First-principles data

1. MnPd4 [I4/m]: r2SCAN density 10.69 g/cm³, energy above competing phases 9 meV/atom, cohesive energy 4.22 eV/atom, states at Fermi level 0.97 per eV per atom
2. rubidium zinc hydride Rb2ZnH4 [Pnma, No. 62]: r2SCAN density 3.10 g/cm³, energy above competing phases -45 meV/atom, cohesive energy 2.08 eV/atom
3. platinum hafnium silicide Pt2HfSi [Cmcm, No. 63]: r2SCAN density 15.63 g/cm³, energy above competing phases 13 meV/atom, cohesive energy 6.71 eV/atom, states at Fermi level 0.35 per eV per atom
4. intermetallic BaInPb [P63/mmc, No. 194]: r2SCAN density 7.08 g/cm³, energy above competing phases -17 meV/atom, cohesive energy 3.09 eV/atom, states at Fermi level 0.11 per eV per atom
5. yttrium oxide Y2O3 [R-3c, No. 167]: r2SCAN density 5.15 g/cm³, energy above competing phases 50 meV/atom, cohesive energy 7.17 eV/atom [experiment: Y2O3 (Ia-3): cohesive energy 6.92 eV per atom; Y2O3 (cubic, Ia-3): density 5.03 g/cm³ (theoretical density)]
6. intermetallic Ho2Fe3Al [R-3m, No. 166]: r2SCAN density 8.53 g/cm³, energy above competing phases 27 meV/atom, states at Fermi level 0.70 per eV per atom
7. fluorite-type PtAl2 [Fm-3m, No. 225]: r2SCAN density 8.04 g/cm³, energy above competing phases -30 meV/atom, cohesive energy 5.25 eV/atom, states at Fermi level 0.38 per eV per atom [experiment: density 7.963 g/cm³ (X-ray)]
8. lithium thallium chloride Li5TlCl8 [Cmmm, No. 65]: r2SCAN density 3.06 g/cm³, energy above competing phases 6 meV/atom, cohesive energy 3.18 eV/atom
9. Mg2ZnSe2S [Cmc21, No. 36]: r2SCAN density 3.53 g/cm³, energy above competing phases 30 meV/atom, cohesive energy 3.45 eV/atom
10. SmHI2 [P63/mmc, No. 194]: rev-vdW-DF2 density 6.14 g/cm³, energy above competing phases -74 meV/atom
11. actinium gallium oxide AcGaO3 [Pm-3m, No. 221]: r2SCAN density 9.33 g/cm³, energy above competing phases -43 meV/atom, cohesive energy 5.94 eV/atom
12. Ca2C3 [C2/m]: r2SCAN+rVV10 density 2.67 g/cm³, energy above competing phases -163 meV/atom, cohesive energy 5.81 eV/atom